DFT results

When Ba₄HfSnO₈ [C2/m] is calculated with SevenNet-0 (machine-learned potential), the shear modulus (Hill average) is 49.24 GPa, the Young's modulus (Hill average) is 126.4 GPa, the Poisson's ratio (Hill average) is 0.284, the longitudinal speed of sound in a polycrystal is 4.912 km/s, the transverse speed of sound in a polycrystal is 2.699 km/s and the elastic Debye temperature is 347.7 K.
When SrSc2HfO6 [Imm2] (+1.5% biaxial strain in the (001) plane, other dimensions held) is calculated with PBEsol, the mean distance to the nearest neighbour is 2.071 Å, the shortest distance from Hf to its first shell of neighbours is 2.005 Å and the longest distance from Hf to its first shell of neighbours is 2.091 Å.
When Mg₃ZnO₄ [P4/mmm] (-3.6% uniaxial strain along [001]) is calculated with GW (G0W0 from PBE), the calculated smallest direct gap is 5.526 eV.
We ran PBE on AsTe [Fm3̄m] (-1% biaxial strain in the (001) plane) and found that its calculated band gap is 0.00 eV.